## La₃RuSn (space group Pm)
DFT (r2SCAN) results
average Bader charge of La: 1.13 e
average Bader charge of Ru: -1.53 e
average Bader charge of Sn: -1.87 e

## NiAs-type titanium monoantimonide
DFT (r2SCAN) results
average Bader charge of Ti: 1.25 e
average Bader charge of Sb: -1.25 e

## CrH₆MgNa₂ (space group P4/mmm)
DFT (r2SCAN) results
average Bader charge of Na: 0.87 e
average Bader charge of Mg: 1.65 e
average Bader charge of Cr: 1.01 e
average Bader charge of H: -0.73 e

## F₆LaY (space group P4₂/m)
DFT (r2SCAN) results
average Bader charge of La: 2.41 e
average Bader charge of Y: 2.42 e
average Bader charge of F: -0.80 e

## BiCrMg₁₄ (space group Amm2)
DFT (r2SCAN) results
average Bader charge of Cr: -2.86 e
average Bader charge of Bi: -2.28 e

## C₈H₁₀N₆O₂ (space group P2₁/c)
r2SCAN+rVV10 results
average Bader charge of C: 0.65 e
average Bader charge of H: 0.09 e
average Bader charge of O: -1.25 e
average Bader charge of N: -0.59 e

## Ag(BF4)3 (space group R3c)
DFT (r2SCAN) results
average Bader charge of Ag: 1.61 e
average Bader charge of B: 2.52 e
average Bader charge of F: -0.76 e

## barium nonahydridorhenate (BaReH₉) (space group P6₃/mmc)
DFT (r2SCAN) results
average Bader charge of Ba: 1.60 e
average Bader charge of Re: 1.28 e
average Bader charge of H: -0.32 e

## Ca₂MgP₃Rh₄ (space group P-4m2)
DFT (r2SCAN) results
average Bader charge of Ca: 1.40 e
average Bader charge of Mg: 1.57 e
average Bader charge of Rh: -0.67 e
average Bader charge of P: -0.57 e

## germanium (Ge) (space group I4/mmm)
DFT (r2SCAN) results
average Bader charge of Ge: 0.00 e

## MgNiZn (space group Imma)
DFT (r2SCAN) results
average Bader charge of Mg: 1.56 e
average Bader charge of Ni: -1.06 e
average Bader charge of Zn: -0.51 e

## Ac₃Cs₃Se₈U (space group R-3m)
r2SCAN+rVV10 results
average Bader charge of Cs: 0.80 e
average Bader charge of Ac: 2.01 e
average Bader charge of U: 2.02 e
average Bader charge of Se: -1.30 e

## Ti4Ta2Nb2Mo (space group P-1)
DFT (r2SCAN) results
average Bader charge of Ti: 0.86 e
average Bader charge of Ta: -0.54 e
average Bader charge of Nb: -0.48 e
average Bader charge of Mo: -1.42 e

## MoV₂W (space group Fm-3m)
DFT (r2SCAN) results
average Bader charge of V: 0.69 e
average Bader charge of W: -0.93 e
average Bader charge of Mo: -0.45 e

## Al₂Pt₄YZn (space group R-3m)
DFT (r2SCAN) results
average Bader charge of Y: 1.88 e
average Bader charge of Pt: -1.67 e
average Bader charge of Zn: 0.67 e
average Bader charge of Al: 2.07 e

## Cs₂NpO₁₀S₂ (space group P2₁/c)
r2SCAN+U results
average Bader charge of Cs: 0.93 e
average Bader charge of Np: 2.95 e
average Bader charge of S: 4.06 e
average Bader charge of O: -1.29 e